Simulation summary

Within optB88-vdW, Cu2VTe4 in P-42m, #111 (remark: doubtful: it includes the strain energy of another functional's geometry) is found to have a formation energy from the elements of -0.13 eV atom⁻¹.
VP2 in P6/mmm was studied in AM05, where its calculated electronic band gap equals 0.00 eV.